DFT results

- TiHfN (space group C2/m, monoclinic), (0 0 1) surface plane, 9.7 Å film: HSE06 electronic DOS in a window of about ±0.2 eV centered on the Fermi energy 0.625 states/eV per atom
- ordered W$_{0.5}$Mo$_{0.5}$STe (space group P2/m, monoclinic), 2D form, 3 layers: optB88-vdW (remark: doubtful) ionization energy 3.85 eV
- ordered In$_{0.5}$Ga$_{0.5}$O (space group R-3m, rhombohedral): r2SCAN+D4 mean atomic volume 12.5 A^3/atom
- Ta$_2$Zr$_4$SiC$_4$ (space group C2/m, monoclinic): MACE-MPA-0 (machine-learned potential) polycrystalline shear modulus in the Voigt-Reuss-Hill approximation 101.8 GPa, Young's modulus (Voigt–Reuss–Hill average) 258.3 GPa, maximum phonon frequency at Γ (simulation cell) 565.9 1/cm, ΔE$_{mix}$ vs. C2/m Zr$_4$Ta$_2$C$_5$ and C2/m Zr$_4$Ta$_2$Si$_5$ 172.6 meV atom⁻¹, Poisson's ratio (Voigt–Reuss–Hill average) 0.269, longitudinal wave speed c$_L$ in a polycrystal 6.199 km s⁻¹